Simulation summary

r²SCAN ΔSCF on r²SCAN+rVV10 geometries run on gaseous trimethylbismuth (BiMe3), Bi atom (bonded to 3 C), single molecule in vacuum (remark: its lab check passed, but lacked some of these elements; its calibration, in a metal, may not carry over) finished: Bi 4f7/2 BE (vs. E_vac, one-point calibration to experiment) = 163.40 eV